{"formula": "amorphous SiO₂ with 4.1 OH per 100 Å² of surface", "case": "SiH2I2 adsorbed, supercell area of 1.45 nm²", "xc": "transition-state theory on rev-vdW-DF2//r2SCAN+rVV10", "remark": "not checked against measurements; one patch of a glass that a learned potential made; the slab has a lower form", "activation energy for molecular desorption from the Arrhenius equation at 250 °C [eV]": 0.56, "log10(k_des/s⁻¹) for molecular desorption at 150 °C": 10.0, "log10(k_des/s⁻¹) for molecular desorption at 250 °C": 11.3, "log10(k_des/s⁻¹) for molecular desorption at 350 °C": 12.1, "log10(k_des/s⁻¹) for molecular desorption at 450 °C": 12.7}
{"formula": "pristine W(110)", "case": "(tert-butylimido)tris(dimethylamido)tantalum adsorbed on a full inhibitor layer of butanethiol (bound by BuSH → C4H9* + S* + ½ H2; 2.7 per nm²), supercell area of 1.48 nm²", "xc": "transition-state theory on optB88-vdW//r2SCAN+rVV10", "remark": "not checked against measurements; with estimated vibrations", "activation energy for molecular desorption from the Arrhenius equation at 250 °C [eV]": 1.05, "log10(k_des/s⁻¹) for molecular desorption at 150 °C": 7.2, "log10(k_des/s⁻¹) for molecular desorption at 250 °C": 9.7, "log10(k_des/s⁻¹) for molecular desorption at 350 °C": 11.3}
{"formula": "a-Si₃N₄ surface bearing 4.3 NH₂ groups and 4.3 NH groups per nm²", "case": "tris(tert-butoxy)(hydroxy)silane adsorbed, supercell area of 1.16 nm²", "xc": "transition-state theory on rev-vdW-DF2//r2SCAN+rVV10", "remark": "not checked against measurements; crowded by its periodic images; one patch of a glass that a learned potential made; the slab has a lower form", "activation energy for molecular desorption from the Arrhenius equation at 250 °C [eV]": 1.23, "log10(k_des/s⁻¹) for molecular desorption at 150 °C": 5.0, "log10(k_des/s⁻¹) for molecular desorption at 250 °C": 7.8, "log10(k_des/s⁻¹) for molecular desorption at 350 °C": 9.7, "log10(k_des/s⁻¹) for molecular desorption at 450 °C": 11.1}
{"formula": "amorphous Al₂O₃ with 7.2 OH per 100 Å² of surface", "case": "MoO2Cl2 adsorbed on a full inhibitor layer of 1,2-ethanedithiol (bound by ethanedithiol + OH* → C2H5S2* + H2O; 2.7 per nm²), supercell area of 1.11 nm²", "xc": "transition-state theory on HSE06-D3(BJ)//r2SCAN+rVV10", "remark": "not checked against measurements; one patch of a glass that a learned potential made; the slab has a lower form; with estimated vibrations", "activation energy for molecular desorption from the Arrhenius equation at 400 °C [eV]": 1.23, "log10(k_des/s⁻¹) for molecular desorption at 250 °C": 6.7, "log10(k_des/s⁻¹) for molecular desorption at 400 °C": 9.4, "log10(k_des/s⁻¹) for molecular desorption at 550 °C": 11.0}
{"formula": "pristine TiN(100)", "case": "imidazole adsorbed, supercell area of 1.16 nm²", "xc": "transition-state theory on r2SCAN+rVV10", "remark": "not checked against measurements; its electronic state is in doubt", "activation energy for molecular desorption from the Arrhenius equation at 250 °C [eV]": 1.02, "log10 of the pre-exponential factor for molecular desorption in s⁻¹ at 250 °C": 16.7, "log10(k_des/s⁻¹) for molecular desorption at 150 °C": 4.5, "log10(k_des/s⁻¹) for molecular desorption at 250 °C": 6.9, "log10(k_des/s⁻¹) for molecular desorption at 350 °C": 8.4, "log10(k_des/s⁻¹) for molecular desorption at 450 °C": 9.5}